First-principles data

DFT-r2SCAN predicts that a Zn atom (bonded to 4 O at 1.99 to 2.13 Å) in InGaZnO4 in a low-density amorphous state at 4.75 g/cm³ (melt-quench model no. 7, without defects) (remark: such values missed their lab check; a learned potential made the glass; the sign means little, as η is near 1) has a C_Q (e²qQ/h) of ⁶⁷Zn of -15.3 MHz and a quadrupolar asymmetry of 0.90.
r2SCAN+rVV10 predicts that the reaction Ru(chd)(CO)3 → Ru(chd)(CO)2* + CO (Ru(chd)(CO)3 = tricarbonyl(1,3-cyclohexadiene)ruthenium) on a-SiO2 with an OH site density of 4.1 sites/nm² (supercell area of 1.45 nm²) (remark: one patch of a glass that a learned potential made; the slab has a lower form) has a d_TS(Ru–O) of the bond formed in the reaction of 2.70 Å, a Ru–C separation at the saddle point for the bond that breaks of 3.04 Å, a lower bound on the imaginary frequency along the reaction coordinate at the transition state of 57 cm-1 and a ZPE contribution to the energy of the transition state measured from the separated reactants of -0.04 eV.